First-principles data

Calculations on PRbSn (R3m) with PBEsol yield a C13 of 15.24 GPa, a C33 of 49.49 GPa, a C44 of 16.37 GPa, a VRH Poisson's ratio of 0.245, a longitudinal sound speed in the polycrystalline material of 3.590 km/s and an aggregate shear-wave velocity V_S of 2.086 km/s. With PBEsol, we obtain for AsOSc₂ (R3̄m) a C13 of 89.87 GPa, a C33 of 213.7 GPa, a C44 of 96.47 GPa, a directionally averaged bare plasma frequency of 3.930 eV, an intraband plasma energy for polarisation parallel to the basal plane of 4.034 eV and a c-axis Drude plasma frequency of 3.713 eV. With LDA, we obtain for O₆PtSrW (P312) a C13 of 79.15 GPa, a C33 of 104.5 GPa, a C44 of 44.64 GPa, a VRH Poisson's ratio of 0.337, a longitudinal sound speed in the polycrystalline material of 4.613 km/s and an aggregate shear-wave velocity V_S of 2.287 km/s. Calculations on GeNTi₂ (R3̄m) with HISS yield a C13 of 113.2 GPa, a C33 of 353.0 GPa, a C44 of 22.51 GPa, a VRH Poisson's ratio of 0.390, a longitudinal sound speed in the polycrystalline material of 6.464 km/s and an aggregate shear-wave velocity V_S of 2.743 km/s. With LDA, we obtain for PtTiZr₂ (P4/mmm) a C13 of 120.1 GPa, a C33 of 185.7 GPa, a C44 of 68.25 GPa, a VRH Poisson's ratio of 0.346, a longitudinal sound speed in the polycrystalline material of 4.736 km/s and an aggregate shear-wave velocity V_S of 2.300 km/s. With PBEsol, we obtain for Mg₃SeTe₃Zn (R3m) a C13 of 27.47 GPa, a C33 of 70.53 GPa, a C44 of 11.58 GPa, a VRH Poisson's ratio of 0.344, a longitudinal sound speed in the polycrystalline material of 3.822 km/s and an aggregate shear-wave velocity V_S of 1.865 km/s. With PBEsol, we obtain for I₆K₂NaY (R3) a C13 of 9.94 GPa, a C33 of 14.08 GPa, a C44 of 5.57 GPa, a VRH Poisson's ratio of 0.349, a longitudinal sound speed in the polycrystalline material of 2.239 km/s and an aggregate shear-wave velocity V_S of 1.078 km/s. Calculations on B₂CaHfO₆ (R3̄c) with PBEsol yield a C13 of 76.29 GPa, a C33 of 151.8 GPa, a C44 of 27.80 GPa, a VRH Poisson's ratio of 0.327, a longitudinal sound speed in the polycrystalline material of 6.069 km/s and an aggregate shear-wave velocity V_S of 3.080 km/s. Calculations on MgSn₂ (R3̄m) with PBEsol yield a C13 of 32.99 GPa, a C33 of 55.32 GPa, a C44 of 20.79 GPa, a VRH Poisson's ratio of 0.321, a longitudinal sound speed in the polycrystalline material of 3.459 km/s and an aggregate shear-wave velocity V_S of 1.776 km/s. Calculations on MgSeTe₂Zn₂ (P3m1) with PBEsol yield a C13 of 30.95 GPa, a C33 of 89.04 GPa, a C44 of 15.73 GPa, a VRH Poisson's ratio of 0.325, a longitudinal sound speed in the polycrystalline material of 3.870 km/s and an aggregate shear-wave velocity V_S of 1.970 km/s. Calculations on BiMg₂SbSr (P3m1) with r²SCAN yield a C13 of 20.32 GPa, a C33 of 69.78 GPa, a C44 of 28.81 GPa, a VRH Poisson's ratio of 0.218, a longitudinal sound speed in the polycrystalline material of 3.906 km/s and an aggregate shear-wave velocity V_S of 2.345 km/s. Calculations on MgInAlTe4 (I-4) with PBEsol yield a C13 of 23.10 GPa, a C33 of 38.30 GPa, a C44 of 20.93 GPa, a VRH Poisson's ratio of 0.280, a longitudinal sound speed in the polycrystalline material of 3.012 km/s and an aggregate shear-wave velocity V_S of 1.664 km/s. Calculations on Hf2VS3Te3 (P3m1) with rVV10 yield a C13 of 12.72 GPa, a C33 of 43.20 GPa, a C44 of 10.22 GPa, a max. atomic spin moment m_s of 1.384 μ_B and a VRH Poisson's ratio of 0.265. Calculations on AsGa₅P₄ (I4̄m2) with PBEsol yield a C13 of 58.08 GPa, a C33 of 128.9 GPa, a C44 of 64.85 GPa, a VRH Poisson's ratio of 0.243, a calculated Vickers hardness (empirical relation) of 7.706 GPa and a longitudinal sound speed in the polycrystalline material of 5.829 km/s. Calculations on Sr3SSe2 (P-3m1) with PBEsol yield a C13 of 32.57 GPa, a C33 of 78.33 GPa, a C44 of 39.53 GPa, a VRH Poisson's ratio of 0.235, a longitudinal sound speed in the polycrystalline material of 4.511 km/s and an aggregate shear-wave velocity V_S of 2.656 km/s. Calculations on IrKSe₂ (R3̄m) with PBEsol yield a C13 of 36.81 GPa, a C33 of 65.56 GPa, a C44 of 29.64 GPa, a VRH Poisson's ratio of 0.266, a longitudinal sound speed in the polycrystalline material of 3.854 km/s and an aggregate shear-wave velocity V_S of 2.177 km/s. Calculations on I₅PRb₂ (I4mm) with HISS yield a C13 of 7.24 GPa, a C33 of 13.41 GPa, a C44 of 5.95 GPa, a VRH Poisson's ratio of 0.274, a longitudinal sound speed in the polycrystalline material of 2.023 km/s and an aggregate shear-wave velocity V_S of 1.129 km/s. Calculations on H₂ILu (R3̄m) with optPBE-vdW yield a C13 of 6.03 GPa, a C33 of 40.52 GPa, a C44 of 6.28 GPa and a VRH Poisson's ratio of 0.267. With r²SCAN, we obtain for W3Ti (P4/mmm) a C13 of 210.2 GPa, a C33 of 374.0 GPa, a C44 of 60.14 GPa, a VRH Poisson's ratio of 0.374, a longitudinal sound speed in the polycrystalline material of 4.757 km/s and an aggregate shear-wave velocity V_S of 2.137 km/s. Calculations on LaY3 (P-6m2) with PBEsol yield a C13 of 23.81 GPa, a C33 of 72.44 GPa, a C44 of 17.94 GPa, a directionally averaged bare plasma frequency of 3.089 eV, an intraband plasma energy for polarisation parallel to the basal plane of 2.961 eV and a c-axis Drude plasma frequency of 3.332 eV. Calculations on BeHg₂MgS₄ (I4̄2m) with HISS yield a C13 of 61.01 GPa, a C33 of 89.61 GPa, a C44 of 37.39 GPa, a VRH Poisson's ratio of 0.333, a longitudinal sound speed in the polycrystalline material of 4.460 km/s and an aggregate shear-wave velocity V_S of 2.233 km/s. With HSE06, we obtain for Ag₂MgSe₄Si (I4̄) a C13 of 43.62 GPa, a C33 of 62.22 GPa, a C44 of 20.77 GPa, a VRH Poisson's ratio of 0.357, a longitudinal sound speed in the polycrystalline material of 3.864 km/s and an aggregate shear-wave velocity V_S of 1.821 km/s. With PBEsol, we obtain for P₂ScTa (R3̄m) a C13 of 108.9 GPa, a C33 of 217.5 GPa, a C44 of 123.3 GPa, a VRH Poisson's ratio of 0.257, a longitudinal sound speed in the polycrystalline material of 5.988 km/s and an aggregate shear-wave velocity V_S of 3.423 km/s. Calculations on KRhS₂ (R3̄m) with PBEsol yield a C13 of 43.58 GPa, a C33 of 87.28 GPa, a C44 of 36.35 GPa, a VRH Poisson's ratio of 0.272, a longitudinal sound speed in the polycrystalline material of 5.305 km/s and an aggregate shear-wave velocity V_S of 2.971 km/s.